First-principles data

4H-SiC, Se_C center, 4H polytype, charge +1, spin 1/2, on the hexagonal site of C, about Cs symmetry, nucleus: Si with 4 C at 1.87 to 1.90 Å, 3.14 Å from the atom with the most spin, mean of 2 alike; PBEsol on HSE06 geometries; Voronoi spin population of the atom: 0.015 electrons
P-doped anatase TiO2 (4 P on Ti sites and 1 Ti vacancy per 16 formula units), minimum-energy configuration among those examined, symmetry P1, at zero applied stress, ideal anatase axes ordered a ≤ b; r2SCAN+rVV10 (remark: not checked against measurements); lattice constant a: 3.746 Å; lattice parameter b: 3.995 Å; c-axis lattice constant: 9.599 Å; volume per formula unit: 35.91 Å^3; max(abs(α − 90°), abs(β − 90°), abs(γ − 90°)): 0.7 degrees